With rev-vdW-DF2, we obtain for CH3CH(CH2)NC(CH2)NC(CH3)CH3* → CH3CH(CH2)NC(CH2)N* + CH3CCH3* on Ni/Si-terminated NiSi(111) a N-C distance in the transition state (breaking bond) of 2.57 Å, a magnitude of the transition state's imaginary frequency (rigid slab) of 132 cm-1, a net Bader charge on the adsorbate in the transition state of -3.09 e and a zero-point correction to the forward barrier of -0.13 eV.